DFT results

reaction Rh(EtCp)(chd)* → Rh(chd)* + (EtCp)* on Rh(111) precovered with 5.7 NH per nm², 1.57 nm² cell, chd: 1,3-cyclohexadiene by optB88-vdW//rev-vdW-DF2 (remark: the same calculation in rev-vdW-DF2 missed its lab check on clean surfaces' barriers; DFT didn't follow the whole path) => reaction barrier measured from the adsorbed reactant 1.86 eV, transition-state energy referenced to the vapor-phase reactant 0.64 eV
reaction Ru(cymene)(chd)* → Ru(cyclo[C(CH(CH3)2)CHCHC(CH2)CHCH])(chd)* + H* on Ru(0001) precovered with 5.0 O per nm², 1.59 nm² cell, chd: 1,3-cyclohexadiene, cymene: p-cymene by r²SCAN+rVV10//rev-vdW-DF2 (remark: the same calculation in rev-vdW-DF2 missed its lab check on clean surfaces' barriers) => reaction barrier measured from the adsorbed reactant 0.32 eV, transition-state destabilisation relative to the clean surface, both energies referenced to the gas (positive = less stable) 0.48 eV
reaction Al(N(CH3)2)Cl* → AlCl* + N(CH3)2* on Al/Cu-terminated θ-CuAl2(101) by r²SCAN+rVV10//rev-vdW-DF2 (remark: the same calculation in rev-vdW-DF2 missed its lab check) => reaction barrier measured from the adsorbed reactant 0.90 eV
the reaction CH3CH(CH3)OH* → CH3CH(CH3)O* + H* on Ir(111) precovered with 1.9 (MeCp) per nm², 1.61 nm² cell by rev-vdW-DF2 (remark: this method missed its lab check on clean surfaces' barriers) => reaction barrier measured from the adsorbed reactant 0.58 eV
loss of one H atom from adsorbed SiH(CH₃)₃ to the Mo(110) surface, leaving Si(CH₃)₃* and H*, at a fluorine precoverage of 10.7 atoms per nm², in-plane cell area 1.12 nm² by r²SCAN+rVV10//rev-vdW-DF2 (remark: the same calculation in rev-vdW-DF2 missed its lab check on clean surfaces' barriers; the layer rearranges into a higher form than its reference, and a lower one may exist; the layer has a lower arrangement that the search missed) => reaction barrier measured from the adsorbed reactant 0.14 eV
scission of surface-bound COH into surface-bound OH and a carbon adatom on the Hf/N termination of HfN(100) by rev-vdW-DF2 (remark: this method missed its lab check) => reaction barrier measured from the adsorbed reactant 0.07 eV
elementary step SiH₃Cl* → SiH₂Cl* + H* on the Si termination of CoSi₂(111) at 9.9 nm⁻² Cl precoverage, in-plane cell area 1.12 nm² by optB88-vdW//rev-vdW-DF2 (remark: the same calculation in rev-vdW-DF2 missed its lab check on clean surfaces' barriers; the surface itself rearranges; the layer has a lower arrangement that the search missed; the layer rearranges into a higher form than its reference, and a lower one may exist; may include a further rebuilding of the surface; DFT didn't follow the whole path) => reaction barrier measured from the adsorbed reactant 1.44 eV
the reaction (Cp)* → cyclo[CCHCHCHCH]* + H* on Si-terminated MnP-type RhSi(011) (axes b < a < c) precovered with 12.6 Si per nm², 1.58 nm² cell by RPBE//rev-vdW-DF2 (remark: the surface itself rearranges; the barrier may be too high, as the path starts above the reactants' lowest state; the search may have missed a lower arrangement of the layer) => reaction barrier measured from the adsorbed reactant 1.30 eV, reverse Ea relative to isolated adsorbed products 1.61 eV
reaction Al(CH3)2Cl* → Al(CH3)Cl* + CH3* on Al-terminated RuAl(100) precovered with 2.5 acac per nm², 1.61 nm² cell, acac: acetylacetonate by r²SCAN+rVV10//rev-vdW-DF2 (remark: the same calculation in rev-vdW-DF2 missed its lab check on clean surfaces' barriers; the saddle has no imaginary mode on a rigid slab) => reaction barrier measured from the adsorbed reactant 1.11 eV